With LDA, we obtain for zinc-blende nickel mononitride a volume of 9 Å³ per atom.